First-principles data

r2SCAN+rVV10 gives a neutral Te monovacancy in hexagonal Li2Sr2AgAsTe2 (space group P6_3/mmc) (Te-rich growth conditions) a formation energy E_f of 4.48 eV.